Simulation summary

compound; space group; theory; result
Al3AgCa3; C2/m, no. 12; DFT (r2SCAN); Fermi-level density of states 0.65 per eV per atom
NpPbNa2Br8; P2/m, no. 10; r2SCAN+U; net magnetic moment μ 0.25 μB/atom